AcScPd$_{2}$Ga$_{2}$ [P-3m1] was studied in r2SCAN, where its V$_{zz}$ at the Ac nucleus equals -18.8 ×10²¹ V/m², its Ac-site field-gradient asymmetry parameter equals 0.00, its V$_{zz}$ at the Sc nucleus equals 2.31 ×10²¹ V/m², its Sc-site field-gradient asymmetry parameter equals 0.00, its absolute value of the nuclear quadrupole coupling constant of scandium equals 12.3 MHz and its highest ν$_{NQR}$(Sc) equals 2.63 MHz.
La$_{4}$SbP$_{2}$ [Cmcm] was studied in r2SCAN+rVV10, where its V$_{zz}$ at the Sb nucleus equals -9.13 ×10²¹ V/m², its Sb-site field-gradient asymmetry parameter equals 0.84, its absolute value of the nuclear quadrupole coupling constant of antimony equals 120 MHz, its highest ν$_{NQR}$(Sb) equals 32.5 MHz, its V$_{zz}$ at the P nucleus equals -0.62 ×10²¹ V/m² and its P-site field-gradient asymmetry parameter equals 0.56.